{"compound": "rock-salt LiCl", "method": "HSE06@PBE", "theoretical electronic band gap [eV]": 7.80, "experimental value": "band gap = 9.4 eV (rock salt, mostly low-temperature values)"}
{"compound": "tantalum sulfide (TaS₂)", "system": "2D sheet, biaxially strained in plane by -1.5%", "method": "PBE", "work function [eV]": 5.92}